First-principles data

tetragonal Pd2TeO6 (#136) | r²SCAN | Q_LSP (−ε′/ε″) at 633 nm 0.31 | total solar absorptance of an opaque surface 55 % | visible light transmittance of a 10 nm film 64 % | width of the hyperbolic region 0.00 eV | average interband dielectric loss factor ε″ over the 800–2500 nm band 28
orthorhombic yttrium indium aluminum oxide Y4InAlO (#63) | r²SCAN | Q_LSP (−ε′/ε″) at 633 nm 0.22 | total solar absorptance of an opaque surface 47 % | visible light transmittance of a 10 nm film 37 % | width of the hyperbolic region 0.00 eV | average interband dielectric loss factor ε″ over the 800–2500 nm band 32
hexagonal K-Tl compound KTl (#194) | r²SCAN | Q_LSP (−ε′/ε″) at 633 nm 0.57 | total solar absorptance of an opaque surface 44 % | visible light transmittance of a 10 nm film 40 % | width of the hyperbolic region 0.00 eV | average interband dielectric loss factor ε″ over the 800–2500 nm band 31
tetragonal Sr-Rh-Ga compound SrRhGa (#129) | r²SCAN | Q_LSP (−ε′/ε″) at 633 nm 0.24 | total solar absorptance of an opaque surface 44 % | visible light transmittance of a 10 nm film 35 % | width of the hyperbolic region 0.00 eV | average interband dielectric loss factor ε″ over the 800–2500 nm band 36